DFT results

At the LDA level, trigonal Br6Mg2Mn [P-31m] shows a net magnetization of 0.56 μB/atom. At the v2-sregTM level, tetragonal CoCuPt2 [I4/mmm] shows a net magnetization of 0.60 μB/atom. According to r²SCAN, UIr2Si2 [P4/nmm] (remark: not the ground state) has a net magnetization of 0.46 μB/atom. According to HSE06, a (001)-oriented surface of tetragonal NbO4V [I4_1/a] (7.6 Å thick film) has a net magnetization of 0.33 μB/atom.